Calculated properties

Y4RuZn3 [#47]
functional: DFT-r2SCAN
formation energy: -0.4 eV per atom